Calculated properties

Task: estimate the DFT-r2SCAN result for Te incorporated on the Sb sublattice (TeSb) in zincblende GaSb [F-43m, No. 216] (1-in-16 replacement).
Answer: length of lattice vector a 6.162 Å, ⟨d⟩ from the doped site to its 4 NNs 2.764 Å and ΔV_atom/V_atom 1.471 %

Task: estimate the N12 result for Fe substituting for Ni in CaNi2Zn3 [P6/mmm] (1 in 12) (remark: doubtful: it includes the strain energy of another functional's geometry).
Answer: substitution energy E_sub 1.10 eV

Q: What does DFT-r2SCAN give for the cobalt nickel telluride CoNi2Te2 [Ibam, No. 72]?
A: The formation enthalpy is -0.02 eV per atom.

Q: What does r²SCAN+SOC give for intermetallic IrRh2In4(10-11) [R-3m, No. 166] (d_slab = 11.5 Å) (remark: doubtful: it includes the strain energy of another functional's geometry)?
A: The specific surface energy is 1.36 J m⁻².